methyl-functionalized amorphous SiO2 (model of SiOCH) with 2.8 Si-CH3/nm² and 1.4 OH/nm², tetrakis(ethylmethylamido)hafnium adsorbed, 1.45 nm² slab cell, gas phase at 10 Pa by transition-state theory on ωB97M-V//r²SCAN+rVV10 (remark: not checked against measurements; one patch of a glass that a learned potential made; the slab may have a lower form) -> log10 of the equilibrium fractional coverage by the intact molecule, ignoring reactions (250 °C) -6.4
tetragonal barium titanium oxide [P4mm], Y-on-Ba substitution by r2SCAN (remark: the perfect host is probably unstable at 0 K) -> Bader charge of the Y atom (defect charge +1) 2.26 e
germanium, Li_i diffusion, path: the lowest for long-range travel, charge +1 by r2SCAN (remark: this method missed its lab check) -> migration barrier at a hydrostatic volume change of -1.5% 0.486 eV, migration barrier at a hydrostatic volume change of +1.5% 0.446 eV, migration barrier at -2% biaxial strain in the (001) plane in the most favourable orientation 0.501 eV, migration barrier at +2% biaxial strain in the (001) plane in the most favourable orientation 0.431 eV, migration barrier at -1% strain under uniaxial stress along [110] in the most favourable orientation 0.465 eV, migration barrier at +1% strain under uniaxial stress along [110] in the most favourable orientation 0.449 eV
bare Mo(110), reaction phenol → C6H5O* + H* (by C-H scission), 1.12 nm² cell, gas at 10 Pa by transition-state theory on optB88-vdW//r²SCAN+rVV10 (remark: r2SCAN+rVV10 missed its lab check on sticking probabilities; with estimated vibrations) -> log10 of the rate constant of the reaction from the adsorbed state in s⁻¹ (250 °C) 5.4
free-standing h-BN monolayer with one B vacancy and one Pt adatom, at 6% biaxial tensile strain by HSE06+rVV10 on r²SCAN+rVV10 geometries (remark: the same calculation in r2SCAN+rVV10 missed its lab check) -> binding energy (at its deepest site, against the free atom, positive if bound) 7.46 eV, energy relative to the free atom (at the transition state for passing through) -7.08 eV, energy relative to an adatom on the pristine sheet (at its deepest site) -5.46 eV, energy relative to an adatom on the pristine sheet (at the transition state for passing through) -5.08 eV
hafnium dioxide, recoil event initiated on the hafnium sublattice, monoclinic baddeleyite structure, axes a < b < c, β = 99°, bonded to 7 O, 192-atom cell at 0 K, kicked along [1 0.27 -0.19], 39° from pointing at a bonded neighbour, on a line that passes 0.9 Å from the O atom 4.3 Å ahead, one trajectory after a recoil of 11.9 eV by HSE06 on r²SCAN geometries (remark: not checked against measurements; may be off, as a trajectory didn't conserve energy well) -> potential energy over the perfect crystal's (at the trajectory's highest frame) 9.86 eV
YAG (yttrium aluminum garnet) [Ia-3d], As-on-O substitution by G0W0@r²SCAN + r²SCAN relaxation energies (remark: the host's gap may be too narrow; not converged with the cell's size; not checked against measurements) -> transition level above valence band (+1/0) 4.16 eV, transition level above valence band (0/-1) 4.56 eV
saddle point of the gas-phase HfCl4 + SiH3OH → Hf(OSiH3)Cl3 + HCl reaction, singlet path; second reactant: a molecular model of a lone silanol, in its smallest model; surface modeled: silica by ωB97X-D3(BJ) -> magnitude of the imaginary frequency 551 cm-1, total Hirshfeld charge on the first reactant's atoms 0.02 e
copper [Fm-3m], substitutional Mo-Cl pair (both on Cu sites), 108-site supercell, pair separation 4.92 Å, ideal site separation 5.05 Å, 1 common host neighbor by r2SCAN (remark: this method missed its lab check on indium's pairs in Cu and Ag) -> binding energy (positive if they attract) 0.065 eV
clean Si(001)-2×1 at an in-plane strain of −1.5%, reaction Ge2H6(g) → GeH3* + GeH3* (dissociative adsorption; the two halves go to facing atoms of two dimer rows) at whichever two nearby dimer atoms give the lowest path (bare Si and bare Si), A = 2.29 nm² per surface cell by RPBE//r²SCAN+rVV10 (remark: r2SCAN+rVV10 missed its lab check on barriers; a state with two lone dangling bonds may have a lower, spin-polarized form) -> activation barrier (from the adsorbed state) 0.82 eV, transition-state energy (relative to the separated reactants) 0.84 eV, reverse barrier 1.94 eV
a bilayer of α-In2Se3 (fourfold side up) on α-In2Se3 (fourfold side down) in AbBcA BaCcB stacking, sites lettered from the bottom, anions in capitals, in an applied vertical field D/ε0, positive upward, atoms held fixed, steps are vacuum above minus below, without the applied field's own drop by HSE06 on r²SCAN+rVV10 geometries (remark: not checked against measurements) -> electrostatic potential step at -2 V/nm -3341.0 mV, electrostatic potential step at 0 V/nm 13.2 mV, electrostatic potential step at 2 V/nm 3367.6 mV
polar o-Hf0.5Zr0.5O2 with 6.25% of the cations replaced by Ga and 1.56% of the O sites left vacant as compensation, (001) film, -3% biaxial strain, Hf15Zr15Ga2O63 SQS cell, homogeneous polarization switching via the tetragonal phase by r²SCAN+rVV10 -> volume per cation site (at the transition state) 31.97 Å³, calculated band gap (at the transition state) 4.18 eV
bixbyite indium sesquioxide, Rh-on-In substitution, 8a site, CN = 6 (O), d_avg = 2.18 Å by r2SCAN -> distance from the Rh atom to its nearest neighbour, O (charge +3) 1.97 Å, displacement of the Rh atom from the lattice site (charge +3) 0.00 Å, distance from the Rh atom to its nearest neighbour, O (charge +2) 1.99 Å, displacement of the Rh atom from the lattice site (charge +2) 0.00 Å, distance from the Rh atom to its nearest neighbour, O (charge +1) 2.00 Å, displacement of the Rh atom from the lattice site (charge +1) 0.00 Å
CH2CO* on the Si-terminated RhSi(011) surface (MnP structure type, axes b < a < c) by rev-vdW-DF2 (remark: this method missed its lab check on binding energies) -> harmonic free energy of adsorption at 10 Pa (200 °C) -0.29 eV, harmonic free energy of adsorption at 10 Pa (300 °C) -0.01 eV, harmonic free energy of adsorption at 10 Pa (400 °C) 0.28 eV
the gas-phase dissociation CF2ClCF2Cl → CF2ClCF2 + Cl, parent molecule: 1,2-dichlorotetrafluoroethane by CCSD(T)//ωB97X-D3(BJ) (remark: not checked against measurements) -> bond dissociation energy at 0 K 3.58 eV
dissociation of adsorbed CH3NCH2 into CH3NCH* and H* on Si-terminated TaSi2(10-12) by optB88-vdW//rev-vdW-DF2 (remark: the same calculation in rev-vdW-DF2 missed its lab check) -> activation barrier from the adsorbed reactant 0.86 eV, energy of the transition state relative to the gas-phase reactant -1.08 eV
amorphous InGaZnO4 (cooled at 3 K/ps), O atom (bonded to 1 In, 1 Ga and 1 Zn; 3.08 Å from the defect) at an O vacancy holding two H (charge 0; as two H on metals; the missing O was bonded to 2 In and 1 Zn; nearest metals In at 2.0 Å, In at 2.1 Å, Zn at 2.2 Å, Ga at 2.9 Å and Zn at 3.3 Å) by r2SCAN (remark: not checked against measurements; a learned potential made the glass; with the core hole its sign may differ) -> initial-state O 1s binding-energy shift (relative to its element's mean in the defect-free film) -0.02 eV, initial-state O 1s binding-energy shift (relative to the same atom without the defect) 0.34 eV
(111) twin interface in beta-Ga2O3 by r2SCAN -> radius of the largest interstitial hole, to the nearest nucleus 2.03 Å
PSG with a 1:8 P:Si atomic ratio (modeled as Si32P4O74), one H2O molecule by transition-state theory on r²SCAN on r²SCAN+rVV10 geometries (remark: not checked against measurements; the glass is a bond-switching model; may hold only below about 10^4 Pa; uncertain by an order of magnitude or more; a real film may be far more permeable; in some cells a lower path may be missing, or one of the path's saddles is unconfirmed, so the barrier may be too low) -> log10 of the permeability in mol/(m s Pa) (dilute gas, 25 °C, median over 5 cells) -22.8
perovskite cell of 8 SrTiO3 units with 4 of its strontium atoms replaced by barium, one quasi-random cell, (001) film clamped to the lattice of LaNiO3, space group P42mc, pseudocubic axes a ≤ b by PBEsol (remark: the same calculation in r2SCAN+rVV10 missed its lab check; functionals give different forms of the perovskite cell; for one orientation of the dopants; the cell is polar, so this may be a frozen ferroelectric's response; r2SCAN+rVV10 missed a lab check of how strain shifts anatase's soft mode; omits the quantum motion that keeps real SrTiO3 non-polar) -> soft-mode frequency along a 217 cm-1, soft-mode frequency along b 217 cm-1, soft-mode frequency along c 164 cm-1, soft-mode share of the ionic permittivity along a 0.59, soft-mode share of the ionic permittivity along b 0.59, soft-mode share of the ionic permittivity along c 0.57
amorphous multicomponent oxide with In, Ga and Zn cations in a mole ratio of 3:1:2, O atom (bonded to 1 In and 2 Ga; 2.75 Å from the defect) at an O vacancy holding one H (charge +1; as H on metal; the missing O was bonded to 2 In and 1 Ga; nearest metals Ga at 1.8 Å, In at 2.2 Å, In at 2.4 Å, Ga at 3.4 Å and Zn at 3.5 Å) by HSE06 on r²SCAN geometries (remark: such values missed their lab check; a learned potential made the glass) -> quadrupole coupling C_Q of ¹⁷O 4.60 MHz
ionization of [In(OH)(H2O)5]²⁺ in water to H⁺ and the conjugate base [In(OH)2(H2O)4]⁺ by LC-ωPBE-D3(BJ)/SMD//B3LYP-D4 with no outer waters and a literature proton hydration energy (remark: the same calculation in ωB97M-V/SMD missed its lab check; the method's mean absolute error on like measurements is 4.1 log units) -> pKa at 25 °C 3.5
splitting of adsorbed AlH(CH3)2 into adsorbed Al(CH3)2 and one hydrogen adatom on the Al-terminated (001) face of theta-phase CuAl2 precovered with copper at an areal density of 21.9 atoms/nm², in-plane cell area 1.46 nm² by r²SCAN+rVV10//rev-vdW-DF2 (remark: the same calculation in rev-vdW-DF2 missed its lab check on clean surfaces' barriers; the surface itself rearranges; the layer rearranges into a lower form than its reference; it may split as it lands; the layer has a lower arrangement that the search missed; the barrier may be too high, as the path starts above the reactants' lowest state; counts from the reactant's rearranged layer; the layer is metastable; the top lies below the separated reactants or products) -> activation barrier from the adsorbed reactant 0.09 eV
gaseous TaCl3(NMe2), name: trichloro(dimethylamido)tantalum by ωB97M-V//ωB97X-D3(BJ) -> change in the cation's energy on relaxing from the neutral's geometry -0.48 eV
AlN(10-10), with one NH2 on each top Al and one H on each top N, reaction N-H* + TiCl4 → N-TiCl3* + HCl (first ligand exchange), 0.93 nm² cell by rev-vdW-DF2//r²SCAN+rVV10 (remark: r2SCAN+rVV10 missed its lab check on barriers; other bonds change too) -> activation barrier (from the adsorbed state) 0.52 eV, transition-state energy (relative to the separated reactants) -0.82 eV, reverse barrier (from the adsorbed products) 1.11 eV, overall barrier (largest rise from any state to a later one, desorption included) 1.49 eV
the aqueous cleavage of the Si-C bond of Si(OH)3-CH2SiH3 (a cluster model of SiC or SiCO) by water, 3 further explicit waters, in pure water, an alternative to the lowest path found, dissociative path by LC-ωPBE-D3(BJ)/SMD//B3LYP-D4 (remark: this method missed its lab check) -> Gibbs energy barrier at 25 °C (largest rise from the reactants or any minimum reached first) 199.9 kJ/mol
(2×2)-O_hcp/Ru(0001) at θ_O = 0.25, Cl atom (bonded to 3 Ru of the surface) of reacted SiMe2Cl2 (split into C2H6ClSi (on O and Ru) and Cl (on Ru)), θ = 0.99 nm⁻² by r²SCAN ΔSCF on r²SCAN+rVV10 geometries (remark: its lab check passed, but had no case like this; other products may be lower) -> core-level Cl 2p3/2 binding energy (from the Fermi level, calibrated to one measured line) 198.54 eV
Co on the Si site at the (110) twin boundary in MnP-type NiSi, one impurity atom per 0.68 nm² by RPBE (remark: not checked against measurements; the fracture surfaces are metastable) -> Rice-Wang change in the work of separation per solute atom (negative if embrittling) (solute left where the cleavage finds it) 0.34 eV
unsupported 10-cation-layer (110) slab cleaved from ferroelectric o-Hf0.5Zr0.5O2 (Pca21), spontaneous polarization along c, Hf/Zr/Hf/Zr plane sequence, bare slab by r²SCAN+rVV10 (remark: the same calculation in HSE06 missed its lab check; the k-mesh can miss a band edge) -> ionisation energy (from the bulk band edge, mean of both faces) 6.16 eV
hafnium mononitride [Fm-3m], Na_i diffusion by r2SCAN -> Bader charge of Na (at the transition state) 0.73 e, magnetic moment of Na (at the transition state) 0.0 μB, relaxation volume (at the transition state) 19.3 Å³, shortest Na-N distance (at the transition state) 1.94 Å, shortest Na-Hf distance (at the transition state) 2.16 Å
nickel monoaluminide [Pm-3m], freestanding 3.04 nm (110) film, [001] transport, 15 ML slab, 300 K by PBEsol on rescaled r²SCAN geometries (remark: not checked against measurements) -> ballistic conductance per width (Fermi level shifted by -0.2 eV) 37.2 G₀/nm, ballistic conductance per width (Fermi level shifted by -0.1 eV) 36.8 G₀/nm, ballistic conductance per width (Fermi level shifted by +0.1 eV) 35.8 G₀/nm, ballistic conductance per width (Fermi level shifted by +0.2 eV) 35.3 G₀/nm
RuF4 adsorbed on Ru/Si-terminated CsCl-type RuSi(110) by detailed balance with unit sticking on r²SCAN+rVV10//rev-vdW-DF2 (remark: the same calculation in rev-vdW-DF2 missed its lab check on binding energies) -> log10 of the desorption rate constant in s⁻¹ (200 °C) -17.1, log10 of the desorption rate constant in s⁻¹ (300 °C) -10.8, log10 of the desorption rate constant in s⁻¹ (400 °C) -6.4